First-principles data

substitutional Ga on the Zr site in amorphous Zr41Si11N48, mean over sites by PBEsol on r2SCAN geometries (remark: not checked against measurements; a learned potential made the glass; sites were chosen for an easy hop of the host's atom) => activation barrier for a jump into an adjacent vacant Zr site 0.71 eV